compound & space group & case & functional & remark & result \\
\hline
the reaction MoO2F* → MoO2* + F* on Mo(110) & - & - & rev-vdW-DF2 & this method missed its lab check & activation barrier from the adsorbed reactant 0.65 eV \\
the gas-phase dissociation SiCl3(NCO) → SiCl2(NCO) + Cl & - & - & B2GP-PLYP-D3(BJ)//ωB97X-D3(BJ) & not checked against measurements & bond dissociation energy at 0 K 4.68 eV \\
gas-phase dissociative electron attachment e⁻ + Sb(iPr)Cl2 → Sb(iPr)Cl⁻ + Cl & - & - & ωB97M-V//ωB97X-D3(BJ) & not checked against measurements & thermochemical threshold energy at 0 K 2.00 eV \\
amorphous InGaZnO₄ quenched at 3 K/ps & - & In atom (neighbours O at 2.14, 2.18, 2.19, 2.23, 2.24 and 2.35 Å; nearest metal Ga at 2.96 Å; 4.55 Å from the defect) at interstitial H (charge 0; as H on metal; nearest metals Zn at 1.8 Å, Zn at 1.9 Å, In at 2.5 Å, Ga at 2.8 Å and Zn at 3.4 Å) & HSE06 on r2SCAN geometries & a learned potential made the glass; the structure isn't a minimum in HSE06; this form is never the stable one in HSE06 & net s spin on the atom (in its PAW sphere) -0.001 electrons; net p spin on the atom (in its PAW sphere) 0.000 electrons; net d spin on the atom (in its PAW sphere) 0.001 electrons \\
bare C54-TiSi2(001) & - & O atom (bonded to C, and to Ti of the surface) of intact adsorbed hexafluoroacetylacetone (enol), coverage 0.64 per nm² & RPBE ΔSCF on r2SCAN+rVV10 geometries & not checked against measurements; the thin slab distorts; the surface is metastable, as it has a lower form & core-level O 1s binding-energy shift (relative to O bonded to C in gaseous Hhfac, after adding the adsorbate-free surface's work function) -3.40 eV \\
bare TiN (100) substrate & - & C atom (bonded to H, O and 2 C) of intact adsorbed AlMe2(OiPr), adsorbate coverage of 0.86 per nm² & r2SCAN+rVV10 & - & bond length C-H 1.10 Å; bond length C-O 1.42 Å; bond length C-C 1.52 Å; height above the adsorbate-free surface's top heavy atom 3.2 Å \\
CaAg₂Ge₂ & I4/mmm & - & PBEsol + Boltzmann transport & the same calculation in r2SCAN missed its lab check & phonon-limited resistivity at 295 K (along a) 13.3 μΩ cm; phonon-limited resistivity at 295 K (along c) 7.53 μΩ cm; phonon-limited resistivity at 295 K (averaged over directions) 10.6 μΩ cm \\
reaction Pt(CH3)2(Cp)* → Pt(CH3)(Cp)* + CH3* on Si-terminated PtSi(011) (axes b < a < c) & - & - & harmonic transition-state theory on RPBE//rev-vdW-DF2 & the surface itself rearranges; the barrier may be far too high, as the path may not begin at the reactant's lowest pose & log10 of the backward rate constant in s⁻¹ (300 °C, per site at unit coverages) -1.7 \\